Compound & Case & Method & Remark & E(neutral) − E(anion) with both at the neutral equilibrium geometry [eV] & Adiabatic EA with rearrangement of the anion [eV] \\
\hline
gaseous Cu(OH)(iPr-amd) & name: (N,N'-diisopropylacetamidinato)(hydroxo)copper & r2SCAN-D4//ωB97X-D3(BJ) & not checked against measurements; the double hybrid and the other functionals disagree & 0.88 & 2.08 \\